Calculated properties

Vacancy-assisted bismuth migration in V2AlC (vanadium aluminum carbide) (P6_3/mmc, hexagonal) (substituting for Al, as a complex with a vacant Al site) was studied in PBEsol on r²SCAN geometries (remark: not checked against measurements; may not be converged with the cell's size), where its solute–vacancy binding energy (positive = attractive) equals 0.63 eV.